DFT results

crystal; space group; case; method; conduction-band effective mass [mₑ]
SnCl3Br; Pmn2_1, orthorhombic; 0.5 GPa; PBEsol+D3(BJ); 0.78
C2H4N2O2; P21/c; -; DFT (LDA); 1.46